## Ca5Zn2Bi (I4/mcm)
r²SCAN results
Fermi-level density of states: 0.69 per eV per atom

## AgY2 (Pnma)
r²SCAN results
Fermi-level density of states: 0.89 per eV per atom